Relaxed structures from a DFT study of SiH3SiH2 adsorbed on Mo(321) precovered with 5.4 Si per nm²

They can include metastable forms and reference structures, such as a clean host or a free molecule. Learned potentials proposed many of the starting structures, and made any amorphous part.

A slab (H5Mo66Si8), relaxed in rev-vdW-DF2 with the first 30 atoms held:
79
Lattice="9.9571 0 0 -1.9914 11.1768 0 0 0 25" pbc="T T F"
Mo 0 0 6
Mo 7.966 1.863 6
Mo 5.974 3.726 6
Mo 3.983 5.588 6
Mo 1.991 7.451 6
Mo 0 9.314 6
Mo 2.987 0.532 6.841
Mo 0.996 2.395 6.841
Mo 8.961 4.258 6.841
Mo 6.97 6.121 6.841
Mo 4.978 7.983 6.841
Mo 2.987 9.846 6.841
Mo 5.974 1.065 7.683
Mo 3.983 2.927 7.683
Mo 1.991 4.79 7.683
Mo 0 6.653 7.683
Mo 7.966 8.516 7.683
Mo 5.974 10.379 7.683
Mo 8.961 1.597 8.525
Mo 6.97 3.46 8.525
Mo 4.978 5.322 8.525
Mo 2.987 7.185 8.525
Mo 0.996 9.048 8.525
Mo -0.996 10.911 8.525
Mo 3.983 0.266 9.366
Mo 1.991 2.129 9.366
Mo 0 3.992 9.366
Mo 7.966 5.854 9.366
Mo 5.974 7.717 9.366
Mo 3.983 9.58 9.366
Mo 6.974 0.797 10.19
Mo 4.971 2.654 10.179
Mo 2.987 4.519 10.175
Mo 0.993 6.385 10.187
Mo -0.993 8.251 10.191
Mo 6.976 10.12 10.189
Mo 8.015 3.183 11.039
Mo 0.061 1.328 11.092
Mo 6.03 5.05 11.068
Mo 4.031 6.919 11.064
Mo 2.043 8.782 11.074
Mo 0.057 10.644 11.087
Mo 3.022 1.839 11.943
Mo 1.017 3.711 11.918
Mo -0.979 5.556 11.927
Mo 6.999 7.421 11.885
Mo 5.014 9.27 11.914
Mo 3.026 11.135 11.916
Mo 3.975 4.291 12.62
Mo 1.99 6.125 12.639
Mo 7.939 0.54 12.663
Mo 5.957 2.411 12.654
Mo -0.008 7.978 12.661
Mo 7.95 9.834 12.675
Mo 1.016 1.013 13.638
Mo 8.944 2.887 13.619
Mo 6.988 4.772 13.579
Mo 5.023 6.639 13.61
Mo 3.041 8.488 13.617
Mo 1.034 10.355 13.634
Mo 4.073 1.617 14.308
Mo 6.022 9.048 14.322
Mo 4.048 10.922 14.31
Mo 2.094 3.501 14.38
Mo 0.019 5.394 14.444
Mo 7.989 7.238 14.411
Si 8.855 0.246 14.994
Si 6.822 2.173 15.017
Si 4.868 4.065 14.973
Si 2.922 5.921 14.973
Si 0.955 7.774 14.979
Si -1.069 9.633 15.019
Si 0.068 3.287 15.882
H 1.69 2.9 16.098
H 7.505 6.99 16.218
Si 8.562 5.756 16.541
H 7.59 4.737 17.063
H -0.325 2.832 17.252
H -0.756 6.375 17.751

A slab (H5Mo66Si8), relaxed in rev-vdW-DF2 with the first 30 atoms held:
79
Lattice="9.9571 0 0 -1.9914 11.1768 0 0 0 25" pbc="T T F"
Mo 0 0 6
Mo 7.966 1.863 6
Mo 5.974 3.726 6
Mo 3.983 5.588 6
Mo 1.991 7.451 6
Mo 0 9.314 6
Mo 2.987 0.532 6.841
Mo 0.996 2.395 6.841
Mo 8.961 4.258 6.841
Mo 6.97 6.121 6.841
Mo 4.978 7.983 6.841
Mo 2.987 9.846 6.841
Mo 5.974 1.065 7.683
Mo 3.983 2.927 7.683
Mo 1.991 4.79 7.683
Mo 0 6.653 7.683
Mo 7.966 8.516 7.683
Mo 5.974 10.379 7.683
Mo 8.961 1.597 8.525
Mo 6.97 3.46 8.525
Mo 4.978 5.322 8.525
Mo 2.987 7.185 8.525
Mo 0.996 9.048 8.525
Mo -0.996 10.911 8.525
Mo 3.983 0.266 9.366
Mo 1.991 2.129 9.366
Mo 0 3.992 9.366
Mo 7.966 5.854 9.366
Mo 5.974 7.717 9.366
Mo 3.983 9.58 9.366
Mo 6.973 0.804 10.183
Mo 4.984 2.667 10.179
Mo 2.99 4.526 10.184
Mo 0.996 6.384 10.181
Mo -1.001 8.247 10.188
Mo 6.969 10.112 10.194
Mo 0.054 1.323 11.088
Mo 8.025 3.184 11.078
Mo 6.038 5.052 11.074
Mo 4.045 6.918 11.069
Mo 2.04 8.773 11.061
Mo 0.043 10.642 11.068
Mo 3.02 1.83 11.913
Mo 1.034 3.686 11.914
Mo -0.956 5.56 11.933
Mo 6.999 7.435 11.912
Mo 4.985 9.313 11.895
Mo 3.006 11.158 11.87
Mo 3.96 4.269 12.647
Mo 1.969 6.131 12.648
Mo -0.013 8.006 12.641
Mo 7.956 0.514 12.687
Mo 5.953 2.385 12.65
Mo 7.95 9.839 12.69
Mo 1.058 1.04 13.634
Mo 8.995 2.906 13.64
Mo 6.992 4.762 13.607
Mo 4.998 6.629 13.611
Mo 3.02 8.49 13.585
Mo 1.069 10.365 13.581
Mo 4.053 1.652 14.331
Mo 2.072 3.467 14.304
Mo 0.101 5.335 14.32
Mo 8.072 7.176 14.4
Mo 6.018 9.002 14.387
Mo 4.011 10.966 14.384
Si 6.857 2.255 14.995
Si 4.87 4.071 15.002
Si 2.872 5.905 15.004
Si 0.922 7.776 14.985
Si -0.943 9.572 14.962
Si 8.905 0.419 15.056
H 7.761 6.568 16.151
H 3.755 10.833 16.231
Si 5.364 10.287 16.39
Si 6.566 7.677 16.514
H 5.588 6.723 17.13
H 7.236 8.354 17.677
H 5.473 10.486 17.864
